Computed values

Task: estimate the r2SCAN+rVV10 result for the reaction Si-H* + BEt3 → Si-BEt2* + C2H6 (ligand exchange on a hydrogen-ended surface) on hydrogen-passivated Si(100)-2×1 surface with one H bonded to each dimer Si atom (simulation cell of area 1.18 nm²).
Answer: μz(TS) − μz(initial surface) per cell with z pointing out of the surface 0.19 e Å, Hirshfeld net atomic charge of the reacting silicon in the activated complex 0.09 e, Hirshfeld net atomic charge of the reacting hydrogen in the activated complex 0.03 e, Hirshfeld net atomic charge of the reacting boron in the activated complex 0.02 e, Hirshfeld net atomic charge of the reacting carbon in the activated complex -0.06 e and difference in surface-normal dipole per cell, reacted surface without any gaseous product minus the step's starting surface (positive towards the vacuum) 0.20 e Å

Task: estimate the r2SCAN+rVV10 result for the reaction O-H* + O-Si(OH)3* → (O)2Si(OH)2* + H2O (condensation; following O-H* + SiCl4 → O-SiCl3* + HCl and then O-SiCl3* + H2O → O-SiCl2(OH)* + HCl and then O-SiCl2(OH)* + H2O → O-SiCl(OH)2* + HCl and then O-SiCl(OH)2* + H2O → O-Si(OH)3* + HCl; the grafted Si is bonded to one O of the surface) on OH-covered a-SiO₂ with 4.1 OH sites per nm² (simulation cell of area 1.45 nm²) (remark: one patch of a glass that a learned potential made).
Answer: difference in surface-normal dipole per cell, reacted surface without any gaseous product minus the step's starting surface (positive towards the vacuum) -0.38 e Å

Task: estimate the r2SCAN+rVV10 result for the etch step (*Ge)2GeF2 + H2O(g) → (*Ge)GeF2(OH) + *GeH (H2O breaking the Ge-Ge back bond; once the site has reacted with 1 F2) on Ge(111) surface with each topmost Ge atom bonded to one F atom (in-plane cell area of 1.25 nm²) (remark: an adsorbed atom starts beneath the surface).
Answer: change in the slab's outward dipole per simulation cell on going from the unreacted surface to the saddle point 0.28 e Å, Hirshfeld (stockholder) charge of the reacting oxygen atom in the activated complex -0.19 e, Hirshfeld (stockholder) charge of the reacting hydrogen atom in the activated complex 0.01 e and outward dipole moment of the cell with the products adsorbed, relative to the unreacted surface 0.18 e Å

Q: What does r2SCAN+rVV10 give for the etch step *LaBr2 + HBr(g) → *LaBr2-Br + H (on 1 O), where Br is shared with La (HBr splitting its H-Br bond; once the site has reacted with 2 HBr) on bare hexagonal La2O3(0001) (1.20 nm² cell) (remark: the saddle may be that of another motion)?
A: The change in the slab's outward dipole per simulation cell on going from the unreacted surface to the saddle point is 0.11 e Å.

Q: What does r2SCAN+rVV10 give for the reaction GaCl3(g) → GaCl2* + Cl* (dissociative adsorption) at the two atoms of one dimer (bare As and bare As) on bare AlAs(001)-c(4×4)β (middle dimer of its block, 1.28 nm² cell)?
A: The μz(TS) − μz(initial surface) per cell with z pointing out of the surface is -0.34 e Å, the Hirshfeld net atomic charge of the reacting gallium in the activated complex is 0.34 e, the Hirshfeld net atomic charge of the reacting chlorine in the activated complex is -0.23 e and the Δμz (outward), adsorbed-product state minus pre-step surface is -0.49 e Å.

Task: estimate the r2SCAN+rVV10 result for the etch step (*Ge)(*Si)(*SiH)GeH + HCl(g) → (*Si)(*SiH)GeHCl + *GeH (HCl breaking the Ge-Ge back bond) on Si0.5Ge0.5(100)-(2×1), with one H on each dimer atom (at the Ge that starts bonded to H at 1.54, Si at 2.40, Si at 2.46 and Ge at 2.44 Å, whose 2.44 Å bond breaks, 1.22 nm² cell) (remark: one random arrangement of the alloy).
Answer: shift in the out-of-plane dipole per cell relative to the pre-step surface (positive toward vacuum, after reaction and loss of any volatile product) -0.22 e Å